Relaxed structures from a DFT study of one triplet O2 molecule in amorphous SnO2

They can include metastable forms, forms that only their symmetry keeps from distorting, and reference structures, such as a clean host or a free molecule. Many lattices were held, and may come from another functional. Learned potentials proposed many of the starting structures, and made any amorphous part.

A cell of the film with one added O2 (72 O and 35 Sn atoms, net moment 2 μB), relaxed in r2SCAN+rVV10:
107
Lattice="10.9982 0.0395 -0.393 0.0413 11.0109 -0.1731 -0.3958 -0.1742 11.2457" pbc="T T T"
Sn 7.736 5.01 -0.218
Sn 5.084 8.882 -0.186
O 4.203 10.76 -0.131
Sn 1.041 2.131 0.145
O 2.031 6.354 0.115
O 8.1 6.829 0.446
O 9.641 8.787 0.707
Sn 7.637 1.904 0.751
O 3.469 4.246 0.762
O 1.894 8.912 0.881
O 7.686 10.963 0.892
O 5.677 2.215 1.044
O 5.025 7.022 1.033
O 1.197 0.373 1.098
Sn 1.005 5.09 1.259
O 7.751 4.008 1.553
Sn 3.103 10.795 1.554
O 10.283 5.524 1.66
O 4.66 9.424 1.792
O 1.045 3.069 1.881
Sn 0.302 9.609 1.937
Sn 9.332 7.253 2.09
O 10.015 0.06 2.558
O 3.662 1.5 2.649
Sn 4.435 7.765 2.838
Sn 7.985 10.612 2.816
O 7.736 1.875 2.893
O 2.076 5.082 2.966
O 7.825 8.562 2.97
O 1.976 10.182 3.096
Sn 5.58 2.093 3.338
O -0.078 8.155 3.308
Sn 2.39 3.065 3.428
Sn 8.41 3.975 3.472
O 8.404 6.032 3.484
O 2.587 7.554 3.491
O 6.041 0.035 3.617
O 10.191 3.036 3.719
O 4.235 3.689 3.837
O 5.64 6.597 3.896
Sn 10.529 1.003 4.249
O 6.59 3.715 4.25
O 1.555 1.556 4.402
O 4.328 9.019 4.487
Sn 1.832 6.11 4.664
Sn 7.421 7.378 4.665
Sn 2.288 9.298 4.843
O 8.78 0.019 4.883
Sn 5.248 4.971 5.108
O 1.79 3.998 5.297
Sn 5.341 10.543 5.306
O 5.166 1.584 5.367
O -0.013 5.859 5.428
O 0.743 10.533 5.449
O 9.138 8.016 5.473
O 8.831 4.12 5.623
O 6.842 9.168 5.591
O 3.487 5.813 5.857
O 1.604 7.786 5.934
Sn -0.179 3.867 5.998
O 6.819 5.976 6.085
O 3.349 10.648 6.096
Sn 1.849 1.08 6.408
Sn 8.666 9.801 6.368
O -0.071 1.905 6.455
Sn -0.166 7.36 6.866
O 5.001 4.12 6.952
O 10.567 9.312 7.003
O 3.184 2.375 7.112
O 4.825 7.744 7.235
O 6.124 0.205 7.299
Sn 5.309 2.144 7.325
Sn 2.936 4.379 7.311
Sn 7.975 4.857 7.363
O 9.59 6.145 7.458
O 9.14 0.383 7.734
O 0.929 4.312 7.695
O 7.129 2.927 7.786
O 5.137 6.934 8.101
O 7.949 8.95 8.217
O 1.461 0.709 8.345
O 9.503 3.7 8.26
O 0.973 6.834 8.595
Sn 8.599 1.993 8.875
O 4.6 9.755 8.92
Sn 6.531 10.197 8.899
Sn -0.082 10.538 8.895
O 4.623 1.637 9.234
Sn -0.169 5.146 9.221
O 7.627 5.729 9.207
O 3.206 4.466 9.294
Sn 3.097 0.091 9.435
O 1.698 9.663 9.457
O 10.296 9.064 9.705
O 10.279 1.182 9.831
O 7.264 0.81 9.897
O 3.374 7.55 10.081
Sn 8.588 7.839 10.116
O 10.183 6.521 10.225
Sn 1.117 7.913 10.333
O 6.575 8.749 10.388
O 2.457 1.687 10.654
O 8.212 2.984 10.655
O 5.395 4.512 10.659
Sn 4.126 2.866 10.817
O 0.279 3.874 10.763
Sn 3.587 5.702 10.914

A cell of the film with one added O2 (72 O and 35 Sn atoms, net moment 2 μB), relaxed in r2SCAN+rVV10:
107
Lattice="10.9982 0.0395 -0.393 0.0413 11.0109 -0.1731 -0.3958 -0.1742 11.2457" pbc="T T T"
Sn 7.724 4.97 -0.199
O 4.312 10.732 -0.133
O 2.169 6.536 0.021
Sn 1.065 2.21 0.118
Sn 5.472 9.005 0.233
Sn 7.205 1.464 0.462
O 8.208 6.776 0.473
O 3.465 4.483 0.71
O 9.6 8.825 0.719
O 9.476 1.468 0.763
O 5.509 2.337 0.922
O 1.804 8.987 0.889
O 6.973 10.514 0.939
O 1.161 0.458 1.085
O 9.898 2.609 1.061
O 5.201 7.092 1.245
Sn 1.379 5.161 1.266
Sn 3.047 10.794 1.498
O 7.988 4.071 1.576
O 10.673 5.691 1.717
O 1.314 3.14 1.851
O 4.501 9.449 1.982
Sn 0.242 9.67 1.964
Sn 9.438 7.238 2.088
O 9.869 0.009 2.609
O 7.526 1.626 2.554
O 3.676 1.447 2.69
Sn 7.859 10.528 2.816
Sn 4.406 7.733 2.981
O 10.869 8.331 2.997
O 7.786 8.506 2.963
O 2.321 5.087 3.056
O 1.909 10.262 3.09
Sn 5.578 2.006 3.369
Sn 2.462 3.033 3.494
Sn 8.454 4.059 3.494
O 8.508 6.069 3.517
O 2.493 7.585 3.45
O 6.025 10.969 3.557
O 10.13 2.988 3.737
O 4.319 3.63 3.879
O 5.676 6.524 3.941
O 6.682 3.596 4.242
Sn 10.449 0.984 4.293
O 1.481 1.586 4.417
Sn 1.872 6.12 4.698
Sn 7.439 7.365 4.69
O 4.271 8.883 4.659
Sn 2.2 9.318 4.806
O 8.681 0.053 4.887
Sn 5.311 4.912 5.14
O 1.817 3.986 5.337
O 5.109 1.559 5.393
O 0.028 5.854 5.445
Sn 5.275 10.486 5.372
O 9.164 8.028 5.457
O 0.669 10.554 5.462
O 6.816 9.117 5.601
O 8.873 4.167 5.656
O 3.535 5.813 5.881
O 1.61 7.803 5.945
Sn -0.151 3.874 6.023
O 3.272 10.691 5.974
O 6.843 5.952 6.125
Sn 8.661 9.81 6.348
Sn 1.823 1.11 6.411
O -0.1 1.92 6.491
Sn -0.154 7.38 6.874
O 5.026 4.103 6.981
O 10.57 9.325 7.016
O 6.257 0.215 7.222
O 3.177 2.38 7.155
Sn 5.324 2.119 7.324
Sn 2.958 4.387 7.316
Sn 8.006 4.857 7.412
O 9.624 6.145 7.474
O 9.142 0.398 7.717
O 7.18 2.881 7.662
O 0.945 4.311 7.733
O 7.964 8.868 8.082
O 1.502 0.683 8.341
O 9.465 3.73 8.416
O 4.502 9.873 8.475
O 0.997 6.888 8.603
Sn 6.441 9.984 8.698
Sn 8.533 1.959 8.875
Sn -0.083 10.597 8.871
Sn -0.136 5.181 9.244
O 7.661 5.747 9.246
O 4.705 1.702 9.255
O 3.265 4.574 9.291
Sn 3.132 0.064 9.465
O 1.667 9.697 9.525
O 10.323 1.306 9.738
O 10.202 9.18 9.712
O 7.335 0.459 9.884
Sn 8.573 7.829 10.104
O 10.243 6.632 10.206
O 3.86 7.792 10.202
O 6.613 8.582 10.19
Sn 0.96 7.993 10.352
O 7.59 2.851 10.478
O 2.486 1.724 10.636
Sn 4.043 3.061 10.684
O 5.38 4.675 10.715
O 0.361 3.979 10.805
Sn 3.762 5.96 10.904

A cell of the film with one added O2 (72 O and 35 Sn atoms, net moment 2 μB), relaxed in r2SCAN+rVV10:
107
Lattice="10.9982 0.0395 -0.393 0.0413 11.0109 -0.1731 -0.3958 -0.1742 11.2457" pbc="T T T"
Sn 5.173 9.108 -0.315
O 5.629 4.717 -0.157
O 9.549 2.21 -0.137
O 4.256 10.943 -0.079
O 2.067 6.486 0.1
Sn 0.659 2.158 0.192
O 8.111 6.77 0.477
O 9.651 8.758 0.585
Sn 7.768 1.858 0.753
O 3.282 4.289 0.783
O 1.768 8.966 0.867
O 7.517 10.938 0.908
O 1.032 0.394 1.065
O 5.757 2.319 1.099
Sn 6.856 5.491 1.237
Sn 1.176 5.1 1.276
O 5.156 6.668 1.35
O 8.021 3.901 1.519
Sn 2.984 10.801 1.458
O 4.49 9.244 1.61
O 1.006 3.113 1.912
O 10.615 5.758 1.878
Sn 0.185 9.74 1.89
Sn 9.416 7.331 2.032
O 9.895 0.164 2.521
O 3.613 1.511 2.549
Sn 7.909 10.597 2.814
Sn 4.329 7.738 2.864
O 7.792 8.54 2.913
O 7.705 1.827 2.97
O 2.286 5.08 2.983
O 10.772 8.475 2.988
O 1.928 10.235 3.04
O 8.114 5.971 3.148
Sn 5.545 2.053 3.28
O 5.949 10.972 3.32
Sn 2.37 3.043 3.398
O 2.447 7.562 3.438
Sn 8.43 3.832 3.537
O 10.216 2.996 3.743
O 6.495 3.885 3.917
O 4.188 3.539 4.006
O 5.532 6.603 3.966
Sn 10.484 0.972 4.266
O 1.508 1.548 4.348
O 4.263 8.994 4.43
Sn 7.357 7.369 4.594
Sn 1.845 6.063 4.662
Sn 2.208 9.301 4.76
O 8.736 -0.017 4.872
Sn 5.227 4.932 5.128
Sn 5.306 10.543 5.23
O 5.396 1.593 5.333
O 1.756 3.98 5.277
O -0.025 5.854 5.368
O 9.074 7.925 5.445
O 0.723 10.547 5.419
O 6.791 9.169 5.482
O 8.828 4.154 5.588
O 3.485 5.786 5.908
O 1.62 7.776 5.906
O 3.354 10.703 5.881
Sn -0.165 3.871 6.015
O 6.824 5.943 5.998
Sn 1.896 1.124 6.302
Sn 8.615 9.75 6.329
O -0.061 1.901 6.473
Sn -0.145 7.349 6.814
O 10.549 9.293 6.887
O 3.263 2.388 7.016
O 5.083 4.135 7.007
O 6.004 0.169 7.289
Sn 5.393 2.141 7.324
Sn 2.984 4.36 7.358
Sn 7.981 4.959 7.368
O 9.711 6.068 7.373
O 7.297 2.801 7.565
O 0.969 4.295 7.715
O 9.044 0.303 7.756
O 1.634 0.491 8.141
O 7.851 8.958 8.073
O 9.417 3.815 8.394
O 0.999 6.881 8.607
Sn -0.02 10.528 8.745
Sn 8.72 1.979 8.911
O 7.511 6.259 8.869
Sn 6.603 10.279 8.851
O 4.639 9.845 8.999
Sn -0.123 5.164 9.237
O 4.546 1.734 9.267
O 3.294 4.459 9.328
O 6.61 4.19 9.407
Sn 3.071 0.181 9.481
O -0.307 1.37 9.635
O 10.171 9.149 9.573
O 1.706 9.673 9.554
O 7.172 0.982 9.862
Sn 8.46 7.713 9.979
O 3.756 7.494 10.113
O 7.445 3.693 10.195
O 10.194 6.596 10.18
Sn 0.867 7.968 10.357
O 6.682 8.843 10.362
O 2.277 1.697 10.72
O 0.291 3.962 10.796
Sn 3.974 2.815 10.949
Sn 3.558 5.727 10.923
